DFT results

## oxygen vacancy near the a-Y$_{2}$O$_{3}$/a-SiO$_{2}$ interface, 4.3 Å into the amorphous SiO2 from interface 1, at a site bonded to 2 Si
DFT-r2SCAN results
remark: one site in one model; shallow levels aren't counted
most stable defect charge state with the Fermi energy at the amorphous Y$_{2}$O$_{3}$ valence-band edge: 2 e
stable charge state at the CBM of amorphous Y$_{2}$O$_{3}$: 0.00 e